DFT results

Task: estimate the r²SCAN+rVV10 result for HfAsSe (space group P4/nmm).
Answer: ΔEf -1.1 eV atom⁻¹

Task: estimate the r²SCAN+rVV10 result for the (111) surface plane of LiBa2I5 (space group I4/mcm, tetragonal).
Answer: surface energy per unit area 0.3 J/m2